Calculated properties

[DFT-PBE] PbZnSe2 (space group R-3m, No. 166) (remark: doubtful: it includes the strain energy of another functional's geometry): formation enthalpy = -0.43 eV atom⁻¹
[DFT-PBEsol] Sn3Ge7 (space group R3m): formation enthalpy = 0.07 eV atom⁻¹
[DFT-PBE] Sc2AlBiO6 (space group R3, No. 146) (remark: doubtful: it includes the strain energy of another functional's geometry): formation enthalpy = -2.74 eV atom⁻¹
[PBE+D3(BJ)] ordered In0.5Ga0.5S (space group R3m, No. 160): formation enthalpy = -0.62 eV atom⁻¹
[DFT-r2SCAN] MoN (space group P63/mmc): formation enthalpy = -0.50 eV atom⁻¹ [lab value: MoN (phase not stated): formation enthalpy = -17 kcal/mol]
[DFT-r2SCAN] SrSc2NbO6 (space group R32, No. 155) (remark: doubtful: it includes the strain energy of another functional's geometry): formation enthalpy = -3.14 eV atom⁻¹
[LAK] HfNiSi2 (space group P4/mmm, No. 123): formation enthalpy = -0.27 eV atom⁻¹
[DFT-PBEsol] Ba3HfPb2O9 (space group P4/mmm, No. 123): formation enthalpy = -2.29 eV atom⁻¹